Calculated properties

Task: estimate the r²SCAN+rVV10 result for CsBeCl3 (C2/m, #12).
Answer: conduction-band effective mass at 13° from [101] 0.43 m0, effective electron mass in the b direction 0.46 m0 and conduction-band effective mass at 24° from [10−1] 0.51 m0

Q: What does DFT (r2SCAN) give for Ti4Pd15Au (P4/mmm, #123) (remark: metallic, and in good metals electrons carry most of the heat)?
A: The B/G is 2.31, the longitudinal elastic wave velocity (vl) is 5.19 km/s, the sound velocity vT (shear mode) is 2.72 km/s, the average elastic wave velocity vm is 3.04 km/s, the Debye temperature is 368 K and the κ_min is 0.98 W/mK.

Q: What does DFT (r2SCAN) give for TiV2Ga3 (Cmmm)?
A: The avg. Bader charge (Ti) is 1.06 e, the avg. Bader charge (V) is 0.59 e and the avg. Bader charge (Ga) is -0.74 e.

Q: What does DFT (r2SCAN) give for ScZrAs2 (P4/mmm, #123)?
A: The formation energy from the elements is -1.45 eV/atom.

Q: What does r²SCAN shifted to the HSE06 gap give for Y(SeO3)F (P-1, #2)?
A: The static index of refraction (electronic only) is 1.71, the ε∞ is 2.92, the n(589 nm) is 1.73, the long-wavelength refractive-index anisotropy is 0.174, the birefringence at 589 nm is 0.186 and the Abbe's number is 44.

Q: What does DFT (r2SCAN) give for Rb4(O2)3 (P1, #1)?
A: The O-2p N(EF) per eV per O atom is 1.00.

Task: estimate the DFT (r2SCAN) result for Ni3P2 (C2/m, #12).
Answer: free-carrier plasma energy without interband screening 4.62 eV, smallest eigenvalue of the unscreened plasma frequency tensor 3.86 eV, lowest plasmon frequency 8.37 eV, localised surface plasmon Q factor (−ε1/ε2) for 633 nm light 0.13, solar-weighted absorptance of an optically thick sample 43 % and luminous transmittance T_lum for a 10 nm thin film 33 %

Q: What does DFT (r2SCAN) give for La2Mg2Rh4B (I4/mmm)?
A: The ε1 at 633 nm is 1.9 and the Im(ε) at 633 nm is 21.

Q: What does r²SCAN+rVV10 give for CsTlSnCl4 (I4mm, #107)?
A: The electron DOS effective mass is 1.6 m0, the 300 K effective density of conduction-band states NC is 4.9e+19 cm⁻³, the energy distance from the lowest conduction band to the next is 0.00 eV, the effective mass of holes is 0.26 m0, the valence band DOS mass is 0.87 m0 and the Nv at 300 K is 2e+19 cm⁻³.

Q: What does DFT (r2SCAN) give for NaY3SiS7 (P63, #173)?
A: The avg. Bader charge (Na) is 0.81 e, the avg. Bader charge (Y) is 2.06 e, the avg. Bader charge (Si) is 2.71 e and the avg. Bader charge (S) is -1.38 e.

Q: What does DFT (r2SCAN) give for MgHfPt2Al2 (P-3m1, #164)?
A: The nearest-neighbour bond length d(Pt–Al) is 2.54 angstrom, the nearest-neighbour bond length d(Mg–Al) is 2.85 angstrom and the nearest-neighbour bond length d(Hf–Pt) is 2.92 angstrom.

Task: estimate the DFT (r2SCAN) result for Mn13Ge2 (P-1, #2).
Answer: largest magnetic moment from the spin density integrated over an atomic sphere 3.78 μB